Simulation summary

Within DFT (PBEsol), ordered In0.4Ga0.6As (space group R3m) ((0001)-plane biaxial strain: +1.5%) is found to have an energy relative to the unstrained structure of 4.450 meV per atom and a direction-averaged in-plane stress σip (positive for tension) of 1.861 GPa.
Within DFT (PBE), Pb5SnS4Se2 (space group C2/m) (+3% uniaxial strain along [010], other dimensions held) is found to have an energy relative to the unstrained structure of 6.294 meV per atom and a uniaxial stress (tension positive) of 2.408 GPa.